Calculated properties

Calculations on a Si atom (bonded to 3 Si at 2.35 to 2.41 Å; 2.1 Å from the defect's centre; 3.0 Å into the Si from the interface) at a Si vacancy (charge -1; spin moment 1 μB; 4.8 Å into the Si from the interface) in a stack of SiO2-covered Si(110) with PBEsol ΔSCF on HSE06 geometries (remark: atoms' shifts narrowly missed their lab check; one small model of the interface; the frozen core made Si's shifts 12% too large in test molecules) yield an initial-state part of the defect-induced Si 2p BE shift (same atom, with vs. without the defect) of -0.47 eV and a ΔE_B^final(Si 2p), screening term only, vs. the same atom without the defect of -0.40 eV. With LDA on r2SCAN+rVV10 geometries, we obtain for (0001)-oriented wurtzite Al0.67Sc0.33N between shorted (111)-oriented aluminum electrodes (8 cation planes thick, ordered alloy with zigzag chains of the rarer cation, fcc Al strained to fit the film, abrupt single-domain model, with 1 N added for each outermost cation at its top interface, at the top electrode) (remark: the same calculation in r2SCAN+rVV10 missed its lab check; an electrode reconstructed; a band edge is near the Fermi level in r2SCAN+rVV10, so carriers may spill into the film; includes any change in the interface's bonding) an electron barrier change ΔΦ_n upon polarization switching (away from the electrode minus toward it) of 1.27 eV.